CsB4O6 (space group R-3c)
functional: r2SCAN
density: 3.14 g/cm³
energy above competing phases: 79 meV/atom
cohesive energy: 6.30 eV/atom

SrBaGeO4 (space group P2_12_12_1, no. 19)
functional: r2SCAN
density: 5.47 g/cm³
energy above competing phases: -13 meV/atom
cohesive energy: 5.47 eV/atom

Be27TeS26 (space group F-43m, no. 216)
functional: r2SCAN
density: 2.51 g/cm³
energy above competing phases: 17 meV/atom
cohesive energy: 4.53 eV/atom

Sn2InIr6B3 (space group P-62m, no. 189)
functional: r2SCAN
density: 14.14 g/cm³
energy above competing phases: 22 meV/atom
cohesive energy: 6.10 eV/atom
states at Fermi level: 0.23 per eV per atom

Hf3Ge2N2 (space group P-3m1, no. 164)
functional: r2SCAN
density: 11.33 g/cm³
energy above competing phases: 172 meV/atom
cohesive energy: 6.33 eV/atom
states at Fermi level: 0.28 per eV per atom

K3Li5Bi2 (space group P-3m1)
functional: PBEsol
density: 2.82 g/cm³
energy above competing phases: 35 meV/atom
states at Fermi level: 0.27 per eV per atom

Ga7Pd16Zr6 (space group Fm-3m, no. 225)
functional: r2SCAN
density: 9.69 g/cm³
energy above competing phases: 13 meV/atom
cohesive energy: 4.90 eV/atom
states at Fermi level: 0.57 per eV per atom

Rh2BaSe4 (space group P2_1/m, no. 11)
functional: r2SCAN
density: 6.14 g/cm³
energy above competing phases: 32 meV/atom
cohesive energy: 4.30 eV/atom

ZnBe2Te3 (space group Cmc21)
functional: r²SCAN+rVV10
density: 5.34 g/cm³
energy above competing phases: 10 meV/atom
cohesive energy: 3.30 eV/atom

Sc4KB6O2 (space group P-3m1, no. 164)
functional: r2SCAN
density: 3.61 g/cm³
energy above competing phases: 65 meV/atom
cohesive energy: 6.09 eV/atom
states at Fermi level: 0.16 per eV per atom

Cu2BaGeS4 (space group P3_121, no. 152)
functional: r2SCAN
density: 4.47 g/cm³
energy above competing phases: -3 meV/atom
cohesive energy: 4.16 eV/atom
experiment: Cu2BaGeS4 (trigonal): density = 4.43 g/cm³ (from lattice parameters, X-ray)

Cu2Sc2O5 (space group Pna21)
functional: PBEsol
density: 4.94 g/cm³
energy above competing phases: 69 meV/atom